Calculated properties

Formula & Case & Functional & Remark & Nuclear quadrupole coupling constant C_Q of ¹⁷O [MHz] \\
\hline
a-InGaZnO₄ obtained at a quenching rate of 270 K ps⁻¹ & O atom (bonded to 2 In and 1 Ga; 3.27 Å from the defect) at interstitial H (charge +1; as a hydroxyl; nearest metals Zn at 2.4 Å, Zn at 2.6 Å, In at 2.7 Å, Ga at 3.0 Å and In at 3.0 Å) & HSE06 on r2SCAN geometries & such values missed their lab check; a learned potential made the glass; includes a lasting rearrangement of the glass & 4.72 \\
amorphous phase of In-Ga-Zn-O with 1:1:2 cation stoichiometry & O atom (bonded to 1 In, 1 Ga and 1 Zn; 2.95 Å from the defect) at interstitial H (charge -1; as a hydroxyl; nearest metals Ga at 2.4 Å, In at 2.7 Å, In at 2.8 Å, Zn at 3.0 Å and In at 3.0 Å) & LAK on r2SCAN geometries & such values missed their lab check; a learned potential made the glass; it may ionize in a larger cell; metals trap two of the electrons, and in HSE06 such forms are almost never as stable as charge +1; includes a lasting rearrangement of the glass & 4.69 \\